Calculated properties

We ran PBEsol on Rb2K2MgP2 (R-3m) (same cell size and shape as Rb2K2CdP2) and found that its mean nearest-neighbour (NN) spacing is 2.909 Å and its mean bond length between the Mg site and its 2 nearest neighbours is 2.385 Å.